Calculated properties

formula & symmetry & case & functional & remark & defect–dislocation interaction energy at E$_{F}$ = E$_{g}$/2 above the VBM, attraction counted as positive, charge 0 at the core and +3 in bulk [eV] & dislocation binding energy of the defect with charge +2, positive if attractive [eV] & dislocation binding energy of the defect with charge 0, positive if attractive [eV] \\
\hline
C1 Si1 & F-43m & Si_i at the C-terminated core of the Lomer dislocation, Burgers vector 1/2⟨110⟩, line along ⟨110⟩, glide plane (001), core structure: 5/7 ring, one defect per 12.3 Å of line & HSE06 on r²SCAN geometries & the same calculation in r2SCAN missed its lab check in Si; may be much too strong, as the cell's other dislocations add to the shear; an electronic state is unsure; the crystal between the cell's cores is strongly sheared & 3.53 & 4.00 & 5.63 \\